Calculated properties

With HISS, we obtain for the AlPtCoIr(110) surface (P4mm) (3.9 Å film) a density of states within about 0.2 eV of the Fermi energy of 0.265 states/eV per atom and a maximum spin magnetic moment on a single atom of 2.135 μ_B.

Calculations on TiCa2SiSe2O12 (C2) with DFT-HSE06 yield an excess enthalpy over a mechanical mixture of P312 CaTiSeO6 and P312 CaSiSeO6 of 5.912 meV/atom.

With BEEF-vdW, we obtain for Ir3YB2 (P6/mmm) an incompressibility of 241 GPa.

With HSEsol, we obtain for Ga2IrZr5 (I4/mmm) a calculated bandgap energy of 0.00 eV.

With DFT-HSE06, we obtain for a neutral Na vacancy defect in NbNaS6 (Cc) (32-atom cell) a calculated largest eigenvalue gap in the neighborhood of the Fermi level of 1.550 eV, a calculated highest occupied to lowest unoccupied eigenvalue gap of 0.920 eV, a total spin moment per cell of 1 μ_B and a maximum spin magnetic moment on a single atom of 0.173 μ_B.

Calculations on PbSn2NbTi2Zr3 (Amm2) with HSE03+SOC yield a density of states within about 0.4 eV of the Fermi energy of 0.502 states/eV per atom.

With r²SCAN+rVV10, we obtain for a neutral Se vacancy (site 1 of 2) in NbWS3Se (P3m1) (48-atom cell) an average outward displacement of the defect's nearest neighbors of -0.051 Å and a largest host-atom relaxation distance of 0.066 Å.

With DFT-r2SCAN, we obtain for the (110) surface of La2ZnIn (P4/mmm) (13.3 Å film) a calculated bandgap energy of 0.00 eV.